Relaxed structures from a DFT study of Mn on B's site at the P core of the 30° Shockley partial in BP (F-43m)

They can include metastable forms and reference structures, such as a clean host or a free molecule. Learned potentials proposed many of the starting structures, and made any amorphous part.

The defect in the dipole's cell (B287MnP288, net moment 4 μB), relaxed in r2SCAN:
576
Lattice="17.1489 -15.7539 0.7958 16.2748 15.7539 -0.6512 0 0 12.8304" pbc="T T T"
P 10.033 7.581 -0.246
B 11.895 8.216 -0.152
B 22.995 8.185 -0.196
P 13.774 4.908 -0.095
P 19.337 4.908 -0.08
B 15.627 5.56 -0.076
B 21.174 5.57 -0.124
P 15.609 7.524 -0.092
P 21.156 7.522 -0.134
B 17.462 8.174 -0.089
P 17.466 10.135 -0.069
P 11.904 10.182 -0.136
B 13.775 10.816 -0.077
B 19.315 10.782 -0.087
P 11.988 2.274 -0.043
P 17.548 2.288 -0.007
B 13.83 2.942 -0.036
B 19.38 2.948 -0.035
P 19.336 12.742 -0.037
P 13.818 12.779 -0.015
B 15.69 13.432 0.008
P 15.794 -0.335 0.095
B 12.132 0.307 0.093
B 17.623 0.324 0.072
Mn 7.911 2.886 0.058
B 21.469 -2.277 0.213
P 10.341 -0.386 0.17
B 10.372 -2.358 0.252
P 23.417 -5.538 0.358
B 8.579 -5.03 0.381
B 25.289 -4.858 0.447
P 8.579 -3.119 0.379
P 25.293 -2.856 0.406
P 6.72 -5.634 0.469
B 4.898 -2.372 0.578
B 27.21 -2.25 0.727
P 4.938 -0.389 0.705
B 3.167 0.324 0.779
P 32.963 -0.336 0.92
P 3.351 2.303 0.943
B 31.148 0.336 0.965
B 5.262 2.942 0.985
P 27.366 -0.281 1.087
P 5.31 4.924 1.072
B 27.599 3.024 1.226
B 7.189 5.587 1.246
P 27.619 4.965 1.256
B 9.074 8.224 1.323
P 25.768 2.395 1.411
P 10.973 4.902 1.434
B 23.935 5.606 1.374
P 23.924 7.545 1.381
B 22.142 2.966 1.507
P 16.563 4.905 1.537
P 22.106 4.924 1.467
B 12.832 5.564 1.49
B 18.408 5.559 1.524
P 12.82 7.538 1.468
P 18.388 7.519 1.511
B 14.682 8.184 1.508
B 20.233 8.17 1.482
P 20.232 10.123 1.498
P 14.691 10.151 1.529
B 16.552 10.8 1.545
P 7.684 -0.54 1.603
B 20.406 0.334 1.645
P 9.354 2.113 1.607
P 14.774 2.285 1.597
P 20.319 2.297 1.569
B 11.102 2.922 1.563
B 16.613 2.942 1.587
P 16.589 12.765 1.601
B 18.445 13.42 1.592
P 14.964 -13.433 1.748
B 16.819 -12.772 1.738
P 13.034 -0.349 1.729
P 18.576 -0.329 1.678
P 24.075 -0.273 1.669
B 14.862 0.321 1.693
P 16.866 -10.807 1.799
B 18.727 -10.154 1.813
P 18.745 -8.186 1.841
B 15.035 -7.531 1.841
P 15.021 -5.572 1.835
B 16.866 -4.914 1.823
P 16.824 -2.951 1.781
B 13.117 -2.312 1.799
B 18.666 -2.293 1.776
B 9.441 0.203 1.799
B 13.185 -10.141 1.851
P 13.191 -8.187 1.871
B 20.607 -7.533 1.881
P 20.601 -5.561 1.868
B 11.323 -4.946 1.892
B 22.46 -4.894 1.928
P 11.294 -2.991 1.862
P 22.429 -2.923 1.864
B 24.283 -2.229 1.922
P 24.349 -8.183 2.033
B 9.498 -7.566 1.969
P 9.492 -5.625 1.978
B 7.651 -2.441 1.97
B 25.762 0.537 1.986
P 26.234 -5.54 2.097
B 5.801 -4.99 2.097
P 5.814 -3.049 2.13
B 28.119 -4.915 2.252
P 28.155 -2.944 2.319
B 6.028 0.285 2.264
B 30.056 -2.311 2.392
P 2.26 -0.346 2.367
B 0.445 0.331 2.413
P 30.242 -0.332 2.555
B 28.464 0.339 2.633
P 6.234 2.245 2.594
P 28.511 2.333 2.774
P 8.149 4.866 2.89
B 26.699 5.615 2.881
B 8.171 2.85 2.961
B 24.839 3.115 2.977
P 24.841 5.014 2.972
B 10.015 5.551 2.995
P 10.009 7.543 2.961
B 23.003 8.176 3.013
P 23.057 2.334 3.115
P 13.778 4.907 3.117
P 19.341 4.907 3.127
B 15.63 5.562 3.133
B 21.18 5.568 3.083
P 15.612 7.526 3.116
P 21.159 7.521 3.073
B 11.88 8.193 3.056
B 17.465 8.177 3.119
P 17.471 10.14 3.137
P 11.893 10.17 3.075
B 13.767 10.809 3.134
B 19.324 10.791 3.119
B 23.091 0.356 3.22
P 12.023 2.273 3.192
P 17.555 2.288 3.202
B 13.852 2.94 3.196
B 19.388 2.947 3.172
P 13.808 12.776 3.198
P 19.358 12.755 3.166
B 15.68 13.43 3.22
P 17.721 -13.439 3.329
B 19.593 -12.777 3.349
P 15.812 -0.334 3.301
P 21.304 -0.314 3.284
B 12.089 0.302 3.33
B 17.643 0.325 3.277
B 14.071 -12.761 3.379
P 14.101 -10.801 3.434
P 19.651 -10.811 3.415
B 15.949 -10.148 3.414
P 15.961 -8.185 3.44
B 17.813 -7.531 3.442
P 17.801 -5.567 3.435
B 14.092 -4.922 3.441
P 14.054 -2.962 3.403
P 19.612 -2.947 3.404
B 15.887 -2.298 3.375
B 21.457 -2.277 3.424
P 10.268 -0.43 3.428
B 21.529 -10.169 3.469
P 10.428 -8.203 3.548
P 21.547 -8.188 3.498
B 12.267 -7.539 3.488
P 12.256 -5.588 3.485
B 19.654 -4.912 3.454
B 10.369 -2.365 3.487
B 23.414 -7.52 3.599
P 23.418 -5.537 3.568
B 8.555 -4.968 3.596
P 8.544 -3.008 3.597
P 25.305 -2.868 3.608
P 6.719 -5.631 3.679
B 25.295 -4.863 3.654
B 4.94 -2.356 3.775
B 27.234 -2.262 3.917
P 5.079 -0.376 3.878
B 25.798 0.532 3.873
B 3.248 0.319 3.955
P 32.939 -0.337 4.149
P 3.378 2.302 4.136
P 27.476 -0.295 4.186
B 31.12 0.335 4.199
B 5.279 2.945 4.199
P 5.314 4.918 4.285
B 27.612 3.03 4.404
B 7.196 5.546 4.447
P 25.792 2.39 4.475
P 27.623 4.967 4.455
B 9.07 8.215 4.53
P 10.962 4.895 4.64
B 23.935 5.607 4.608
P 23.925 7.545 4.605
P 9.13 2.223 4.682
B 11.004 2.918 4.722
B 22.138 2.968 4.725
P 16.566 4.906 4.745
P 22.105 4.925 4.684
B 12.827 5.558 4.697
B 18.409 5.56 4.731
P 12.815 7.53 4.675
P 18.388 7.518 4.718
B 14.679 8.18 4.715
B 20.232 8.169 4.689
P 14.691 10.147 4.734
P 20.229 10.122 4.706
P 24.181 -0.267 4.765
P 14.788 2.286 4.811
P 20.315 2.297 4.786
B 16.622 2.943 4.8
B 16.553 10.798 4.75
P 16.593 12.763 4.803
B 18.452 13.421 4.792
B 16.815 -12.77 4.949
P 13.055 -0.348 4.924
P 18.567 -0.329 4.903
B 14.876 0.321 4.892
B 20.389 0.334 4.876
P 14.957 -13.434 4.962
P 16.864 -10.806 5.007
B 18.727 -10.152 5.02
P 18.745 -8.184 5.049
B 15.035 -7.53 5.049
P 15.021 -5.571 5.044
B 16.865 -4.914 5.031
P 16.823 -2.951 4.991
B 13.122 -2.313 5.005
B 18.663 -2.293 4.987
B 9.286 0.267 5.008
B 13.187 -10.138 5.055
P 13.192 -8.186 5.079
B 20.609 -7.532 5.088
P 20.604 -5.558 5.075
B 11.327 -4.953 5.101
B 22.466 -4.888 5.134
P 11.302 -3.001 5.072
P 22.44 -2.914 5.068
B 24.306 -2.222 5.113
P 24.355 -8.209 5.228
B 9.499 -7.568 5.167
P 9.494 -5.628 5.168
P 26.23 -5.545 5.305
B 5.795 -4.991 5.307
B 7.625 -2.436 5.268
P 5.798 -3.05 5.352
B 28.111 -4.914 5.464
P 28.143 -2.937 5.535
P 2.292 -0.346 5.548
B 5.915 0.309 5.544
B 30.039 -2.308 5.606
B 0.474 0.33 5.599
P 7.616 -0.544 5.672
P 30.154 -0.324 5.789
P 6.189 2.27 5.83
B 28.311 0.362 5.87
P 28.464 2.338 5.984
P 8.129 4.874 6.109
B 26.704 5.605 6.088
B 8.121 2.875 6.173
B 24.902 2.962 6.177
P 24.873 4.933 6.175
B 10.005 5.549 6.204
P 10.005 7.54 6.169
B 22.996 8.185 6.219
P 23.083 2.315 6.316
P 13.773 4.908 6.322
P 19.338 4.909 6.336
B 15.627 5.56 6.34
B 21.174 5.57 6.292
P 15.609 7.524 6.324
P 21.157 7.522 6.281
B 11.878 8.189 6.261
B 17.462 8.174 6.326
P 17.466 10.137 6.345
P 11.893 10.166 6.279
B 13.768 10.806 6.338
B 19.317 10.786 6.326
B 23.226 0.361 6.401
P 11.973 2.276 6.37
P 17.552 2.288 6.414
B 13.822 2.943 6.384
B 19.383 2.949 6.384
P 19.339 12.748 6.375
P 13.813 12.773 6.399
B 15.686 13.428 6.421
P 17.731 -13.439 6.528
B 19.604 -12.778 6.545
P 15.797 -0.335 6.515
P 21.376 -0.315 6.471
B 12.129 0.312 6.509
B 17.625 0.324 6.49
B 14.045 -12.767 6.587
P 14.092 -10.805 6.641
P 19.652 -10.811 6.619
B 15.944 -10.149 6.62
P 15.959 -8.186 6.646
B 17.812 -7.53 6.648
P 17.802 -5.566 6.641
P 14.049 -2.96 6.615
P 19.618 -2.943 6.609
B 15.882 -2.298 6.586
B 21.468 -2.275 6.627
P 10.336 -0.371 6.585
B 21.527 -10.168 6.677
P 21.546 -8.19 6.705
B 12.265 -7.543 6.699
P 12.251 -5.59 6.696
B 14.088 -4.922 6.651
B 19.656 -4.909 6.659
B 10.368 -2.349 6.673
P 10.423 -8.201 6.757
B 23.416 -7.535 6.798
P 23.418 -5.543 6.771
B 8.579 -5.031 6.797
P 8.58 -3.12 6.797
P 25.292 -2.857 6.821
P 6.721 -5.635 6.883
B 25.289 -4.861 6.862
B 4.903 -2.354 6.983
B 27.21 -2.251 7.142
P 4.952 -0.358 7.109
B 3.168 0.328 7.19
P 32.958 -0.338 7.331
B 31.145 0.335 7.377
P 3.349 2.308 7.352
B 5.253 2.951 7.42
P 27.365 -0.282 7.502
P 5.301 4.924 7.502
B 27.598 3.023 7.641
P 27.619 4.964 7.671
B 7.184 5.558 7.66
B 9.068 8.216 7.736
P 25.768 2.395 7.826
P 10.962 4.904 7.846
B 23.936 5.606 7.789
P 23.925 7.545 7.796
P 9.136 2.242 7.874
B 10.997 2.931 7.929
B 22.144 2.967 7.923
P 22.107 4.925 7.883
B 12.826 5.562 7.904
B 18.407 5.559 7.94
P 12.814 7.533 7.883
P 18.387 7.518 7.926
B 14.678 8.181 7.922
B 20.232 8.169 7.896
P 14.688 10.148 7.943
P 20.23 10.122 7.911
P 7.667 -0.546 8.019
P 14.763 2.287 8.013
P 20.321 2.297 7.985
B 16.608 2.943 8.004
P 16.562 4.905 7.953
B 16.549 10.797 7.959
P 16.586 12.763 8.013
B 18.441 13.418 8.003
B 16.807 -12.77 8.142
P 13.025 -0.342 8.146
P 18.578 -0.329 8.094
P 24.075 -0.272 8.083
B 14.856 0.323 8.11
B 20.407 0.334 8.061
P 14.957 -13.434 8.157
P 16.862 -10.806 8.21
B 18.723 -10.15 8.223
B 16.866 -4.914 8.238
P 16.825 -2.952 8.197
B 13.112 -2.306 8.216
B 18.667 -2.293 8.191
B 9.376 0.291 8.153
B 13.186 -10.142 8.266
P 13.192 -8.189 8.287
P 18.742 -8.184 8.253
B 15.035 -7.531 8.257
B 20.604 -7.531 8.292
P 15.022 -5.572 8.251
P 20.6 -5.559 8.281
B 11.32 -4.941 8.309
B 22.459 -4.89 8.337
P 11.289 -2.981 8.278
P 22.428 -2.921 8.275
B 24.282 -2.228 8.336
P 24.35 -8.201 8.436
B 9.498 -7.566 8.385
P 9.491 -5.624 8.394
B 7.646 -2.443 8.386
B 25.762 0.537 8.401
P 26.232 -5.545 8.509
B 5.799 -4.991 8.507
P 5.808 -3.05 8.537
B 28.116 -4.919 8.666
P 28.153 -2.947 8.733
B 6.012 0.285 8.686
B 30.055 -2.313 8.807
P 2.251 -0.349 8.773
B 0.438 0.33 8.821
P 30.241 -0.333 8.969
B 28.464 0.339 9.047
P 6.187 2.255 9.017
P 28.511 2.333 9.188
P 8.125 4.887 9.312
B 26.699 5.615 9.297
B 8.106 2.882 9.379
B 24.84 3.115 9.393
P 24.841 5.014 9.388
B 10.004 5.555 9.411
P 10.005 7.546 9.376
B 23.002 8.178 9.427
P 23.058 2.334 9.531
P 13.77 4.909 9.529
P 19.341 4.907 9.542
B 15.625 5.559 9.546
B 21.18 5.568 9.498
P 15.608 7.524 9.53
P 21.159 7.522 9.488
B 11.878 8.193 9.471
B 17.462 8.174 9.533
P 11.892 10.171 9.489
B 13.766 10.809 9.549
B 19.318 10.784 9.532
B 23.091 0.356 9.635
P 11.952 2.281 9.585
P 17.553 2.288 9.615
B 13.81 2.943 9.595
B 19.387 2.947 9.587
P 17.467 10.136 9.551
P 19.348 12.743 9.578
P 13.808 12.776 9.612
B 15.68 13.429 9.635
P 17.699 -13.438 9.729
B 19.553 -12.773 9.739
P 15.809 -0.333 9.715
P 21.304 -0.314 9.699
B 12.062 0.317 9.74
B 17.641 0.325 9.691
B 14.071 -12.762 9.793
P 14.1 -10.802 9.848
P 19.638 -10.807 9.825
B 15.949 -10.148 9.828
P 17.802 -5.567 9.85
P 14.052 -2.96 9.818
P 19.613 -2.947 9.819
B 15.885 -2.297 9.79
B 21.458 -2.277 9.838
P 10.226 -0.369 9.814
B 21.514 -10.158 9.885
P 15.961 -8.186 9.854
P 21.539 -8.181 9.91
B 12.267 -7.539 9.903
B 17.813 -7.531 9.856
P 12.255 -5.587 9.898
B 14.091 -4.921 9.855
B 19.654 -4.911 9.868
B 10.349 -2.331 9.884
P 10.428 -8.202 9.964
B 23.406 -7.508 9.995
P 23.415 -5.53 9.971
B 8.553 -4.964 10.011
P 8.537 -3.002 10.014
P 25.305 -2.867 10.021
P 6.717 -5.629 10.092
B 25.293 -4.861 10.064
B 4.924 -2.379 10.179
B 27.234 -2.262 10.332
P 5.042 -0.416 10.272
B 25.799 0.532 10.289
B 3.225 0.314 10.359
P 3.308 2.304 10.512
P 27.477 -0.295 10.601
P 32.938 -0.337 10.563
B 31.12 0.335 10.614
B 5.16 2.946 10.554
P 5.295 4.926 10.697
B 27.614 3.029 10.82
B 7.171 5.62 10.832
P 25.793 2.39 10.891
P 27.624 4.967 10.87
B 9.07 8.229 10.942
B 23.934 5.608 11.023
P 23.924 7.547 11.02
P 9.104 2.24 11.084
B 22.138 2.968 11.14
P 10.962 4.912 11.056
P 22.105 4.926 11.099
B 12.828 5.563 11.111
B 18.407 5.559 11.146
P 12.817 7.537 11.09
P 18.386 7.517 11.133
B 14.681 8.181 11.129
B 20.23 8.168 11.104
P 14.692 10.149 11.149
P 20.227 10.12 11.121
P 24.181 -0.267 11.18
P 14.772 2.286 11.212
P 20.315 2.297 11.2
B 10.979 2.934 11.156
B 16.612 2.943 11.206
P 16.563 4.905 11.158
B 16.553 10.797 11.165
P 16.593 12.763 11.218
B 18.452 13.417 11.208
P 13.044 -0.344 11.331
P 18.567 -0.33 11.318
B 14.867 0.322 11.301
B 20.389 0.333 11.291
P 14.956 -13.434 11.377
B 16.813 -12.771 11.363
P 16.862 -10.807 11.422
B 18.722 -10.151 11.436
B 16.865 -4.914 11.446
P 16.822 -2.952 11.405
B 13.117 -2.309 11.414
B 18.664 -2.293 11.402
B 9.264 0.286 11.437
B 13.188 -10.139 11.47
P 13.192 -8.186 11.494
P 18.743 -8.184 11.464
B 15.036 -7.53 11.465
B 20.606 -7.528 11.503
P 15.021 -5.571 11.459
P 20.603 -5.557 11.49
B 11.323 -4.945 11.507
B 22.465 -4.889 11.546
P 11.294 -2.987 11.472
P 22.44 -2.914 11.482
B 24.306 -2.222 11.527
P 24.338 -8.166 11.621
B 9.499 -7.567 11.581
P 9.492 -5.627 11.581
P 26.231 -5.536 11.718
B 5.793 -4.993 11.722
B 7.62 -2.43 11.686
P 5.793 -3.053 11.765
B 28.113 -4.909 11.879
P 28.145 -2.934 11.95
B 5.837 0.229 11.932
B 30.041 -2.305 12.022
P 2.287 -0.348 11.964
B 0.472 0.33 12.016
P 7.594 -0.532 12.092
P 5.95 2.155 12.1
P 30.156 -0.322 12.205
B 28.313 0.362 12.286
P 28.467 2.338 12.401
P 8.156 5.082 12.462
B 26.704 5.605 12.503
B 24.902 2.962 12.592
P 24.873 4.933 12.59
B 10.04 5.615 12.615
P 23.082 2.315 12.731
B 23.226 0.36 12.816
P 17.727 -13.439 12.947
P 21.376 -0.316 12.887
B 14.049 -12.768 13.006
B 19.597 -12.781 12.96
P 19.648 -10.812 13.035
B 15.945 -10.15 13.038
P 14.047 -2.961 13.025
P 19.618 -2.943 13.024
B 15.881 -2.298 12.998
P 14.093 -10.805 13.058
B 21.521 -10.165 13.09
P 15.96 -8.187 13.063
P 21.544 -8.186 13.12
B 12.264 -7.541 13.11
B 17.813 -7.531 13.065
P 12.25 -5.587 13.106
P 17.803 -5.566 13.057
B 14.087 -4.921 13.063
B 19.657 -4.909 13.076
P 10.422 -8.201 13.171
B 23.413 -7.525 13.213
